DFT results

According to ωB97M-V/C-PCM//B3LYP-D4, the aqueous cleavage of the Si-Si bond of Si(SiH3)F2-SiH3 (a cluster model of silicon) by HF2⁻ (4 further explicit waters, etchant at 1 mol/L, an alternative to the lowest path found, associative path) (remark: this method missed its lab check; rough, as a constrained structure stands in for a saddle) has a Gibbs energy barrier at 25 °C (largest rise from the reactants or any minimum reached first) of 56.1 kJ/mol.